At the PBEsol level, tin lead silicide (Sn$_{2}$PbSi) (P3m1) shows a volume per atom of 32.1 Å^3/atom.
At the PBEsol level, Nb$_{4}$CN$_{3}$ (P$\bar{3}$m1) (remark: without LO-TO splitting) shows a highest optical phonon frequency at Γ of 724 cm^-1.
According to PBEsol, strontium scandium tantalum oxide (Sr$_{2}$ScTaO$_{6}$) (I4/m) has a lowest ω$_{opt}$(Γ) (< 0 if imaginary) of -51.32 cm^-1, a relative permittivity ε$_{r}$ (electronic contribution, averaged over directions) of 4.732, a static refractive index n(0) averaged over directions of 2.175 and an extraordinary minus ordinary refractive index of 0.025.
According to PBE0-1/3, ZrS$_{2}$Br$_{2}$ (C2/m) (+2% biaxial strain in the (001) plane) has a calculated energy gap of 3.67 eV.
According to PBEsol, vanadium rhodium silicide (V$_{2}$RhSi$_{2}$) (P4/mbm) (on the lattice of Ti2RhSi2) has a calculated energy gap of 0.00 eV.
According to r2SCAN50, PbGe8Si3 (P3m1) (at 1 GPa) has a calculated minimum direct band gap of 1.701 eV.
According to r²SCAN, AlTlBi$_{2}$ intermetallic (I$\bar{4}$2d) has a D$_{calc}$ of 7.402 g/cm³, a mean nearest-neighbor separation of 2.820 Å, a unit-cell parameter a of 6.640 Å, a lattice constant c of 13.21 Å and an average of the 4 shortest interatomic distances from the Al site of 2.766 Å.
At the LDA level, cesium lithium zinc selenide (CsLiZnSe$_{2}$) (I$\bar{4}$m2) (remark: without LO-TO splitting) shows a highest optical phonon frequency at Γ of 386 cm^-1.